{"formula": "amorphous InGaZnO4 cooled from the melt at 3 K/ps", "case": "In atom (bonded to 6 O; 3.12 Å from the defect) at interstitial H (charge +1; as a hydroxyl; nearest metals Ga at 2.5 Å, Ga at 2.5 Å, In at 2.7 Å, In at 2.7 Å and In at 3.0 Å)", "xc": "r2SCAN", "remark": "not checked against measurements; a learned potential made the glass; without the cell's charged background, about 0.2 eV higher per unit of positive charge; with the core hole its sign may differ", "initial-state In 1s core-level binding energy shift relative to the In average in the defect-free film [eV]": -0.27, "initial-state ΔBE(In 1s) vs. the same atom without the defect [eV]": -0.01}
{"formula": "amorphous mixed oxide of indium, gallium and zinc in the atomic proportions 3:1:2", "case": "In atom (bonded to 5 O; to 6 O without the defect; 2.06 Å from the defect) at an O vacancy (charge +2; the missing O was bonded to 1 In, 2 Ga and 1 Zn; nearest metals Zn at 2.0 Å, In at 2.1 Å, Ga at 2.2 Å, Ga at 2.3 Å and In at 3.7 Å)", "xc": "r2SCAN", "remark": "not checked against measurements; a learned potential made the glass; includes a lasting rearrangement of the glass; without the cell's charged background, about 0.2 eV higher per unit of positive charge; with the core hole its sign may differ", "initial-state In 1s core-level binding energy shift relative to the In average in the defect-free film [eV]": 0.21, "initial-state ΔBE(In 1s) vs. the same atom without the defect [eV]": 0.00}
{"formula": "In-Ga-O in the amorphous phase (In:Ga at. ratio 1:1)", "case": "In atom (bonded to 5 O; to 6 O without the defect; 2.39 Å from the defect) at an O vacancy (charge +2; the missing O was bonded to 2 In and 1 Ga; nearest metals In at 2.2 Å, In at 2.4 Å, Ga at 2.8 Å, Ga at 3.1 Å and Ga at 3.4 Å)", "xc": "r2SCAN", "remark": "not checked against measurements; a learned potential made the glass; includes a lasting rearrangement of the glass; without the cell's charged background, about 0.2 eV higher per unit of positive charge; with the core hole its sign may differ", "initial-state In 1s core-level binding energy shift relative to the In average in the defect-free film [eV]": 0.57, "initial-state ΔBE(In 1s) vs. the same atom without the defect [eV]": 0.62}
{"formula": "amorphous mixed oxide of indium, gallium and zinc in the atomic proportions 1:2:1", "case": "In atom (bonded to 6 O; 4.00 Å from the defect) at an O vacancy holding one H (charge -1; as H on metal; the missing O was bonded to 1 In and 2 Ga; nearest metals In at 1.6 Å, Ga at 1.7 Å, Ga at 2.0 Å, Zn at 3.4 Å and In at 3.8 Å)", "xc": "r2SCAN", "remark": "not checked against measurements; a learned potential made the glass; metals trap two of the electrons, and in HSE06 such forms are almost never as stable as charge +1; without the cell's charged background, about 0.2 eV higher per unit of positive charge; with the core hole its sign may differ", "initial-state In 1s core-level binding energy shift relative to the In average in the defect-free film [eV]": -0.67, "initial-state ΔBE(In 1s) vs. the same atom without the defect [eV]": 0.07}
{"formula": "amorphous In-Ga-Zn oxide (In:Ga:Zn = 10:1:1)", "case": "In atom (bonded to 5 O and 1 H; to 6 O without the defect; 2.04 Å from the defect) at an O vacancy holding two H (charge +2; as one H on metal and a hydroxyl; the missing O was bonded to 3 In; nearest metals In at 1.8 Å, In at 2.3 Å, In at 2.3 Å, In at 3.2 Å and In at 3.6 Å)", "xc": "r2SCAN", "remark": "not checked against measurements; a learned potential made the glass; without the cell's charged background, about 0.2 eV higher per unit of positive charge; with the core hole its sign may differ", "initial-state In 1s core-level binding energy shift relative to the In average in the defect-free film [eV]": 0.52, "initial-state ΔBE(In 1s) vs. the same atom without the defect [eV]": 0.57}
{"formula": "amorphous mixed oxide of indium, gallium and zinc in the atomic proportions 4:1:1", "case": "In atom (bonded to 5 O; 3.91 Å from the defect) at an O vacancy holding one H (charge +1; as H on metal; the missing O was bonded to 3 In and 1 Ga; nearest metals In at 2.2 Å, In at 2.2 Å, In at 2.3 Å, Ga at 2.4 Å and In at 3.1 Å)", "xc": "r2SCAN", "remark": "not checked against measurements; a learned potential made the glass; without the cell's charged background, about 0.2 eV higher per unit of positive charge; with the core hole its sign may differ", "initial-state In 1s core-level binding energy shift relative to the In average in the defect-free film [eV]": 0.08, "initial-state ΔBE(In 1s) vs. the same atom without the defect [eV]": 0.12}
{"formula": "am-In2O3", "case": "In atom (bonded to 6 O; 2.87 Å from the defect) at an O vacancy holding two H (charge 0; as two H on metals; the missing O was bonded to 4 In; nearest metals In at 2.0 Å, In at 2.2 Å, In at 2.3 Å, In at 2.6 Å and In at 3.7 Å)", "xc": "r2SCAN", "remark": "not checked against measurements; a learned potential made the glass; with the core hole its sign may differ", "initial-state In 1s core-level binding energy shift relative to the In average in the defect-free film [eV]": -0.19, "initial-state ΔBE(In 1s) vs. the same atom without the defect [eV]": 0.07}
{"formula": "amorphous mixed oxide of indium, gallium and zinc in the atomic proportions 5:1:6", "case": "In atom (bonded to 6 O; to 5 O without the defect; 3.76 Å from the defect) at an O vacancy holding one H (charge -1; as H on metal; the missing O was bonded to 1 In, 1 Ga and 2 Zn; nearest metals Zn at 2.0 Å, In at 2.1 Å, Zn at 2.3 Å, Ga at 2.4 Å and Zn at 2.9 Å)", "xc": "r2SCAN", "remark": "not checked against measurements; a learned potential made the glass; it may ionize in a larger cell; metals trap two of the electrons, and in HSE06 such forms are almost never as stable as charge +1; without the cell's charged background, about 0.2 eV higher per unit of positive charge; with the core hole its sign may differ", "initial-state In 1s core-level binding energy shift relative to the In average in the defect-free film [eV]": -0.16, "initial-state ΔBE(In 1s) vs. the same atom without the defect [eV]": 0.00}